Simulation summary

When Nb4VSn2 (R-3m) is calculated with PBEsol, the K0 is 157 GPa.

When KAg₃ZrSe₄ (P4̄3m) is calculated with PBEsol, the K0 is 35 GPa.

When Ag₃HfF₇ (Cm) is calculated with PBEsol, the K0 is 40 GPa.

We ran r²SCAN on CrRu₂Zn (P4/mmm) and found that its K0 is 242 GPa.

When TiMn₂Sb (Fm3̄m) is calculated with r²SCAN (remark: doubtful), the K0 is 100 GPa.

When In₈TeSeS₂ (Cm) is calculated with PET-OMAD-S (machine-learned potential), the K0 is 37 GPa.

When Cu₄Hg₂Si₂Te₅S₃ (P1) is calculated with PET-MAD-S 1.6+D3(BJ) (machine-learned potential), the K0 is 54 GPa.

We ran MEAM (force field) on Ti₃Ni₅ (Amm2) and found that its K0 is 139 GPa.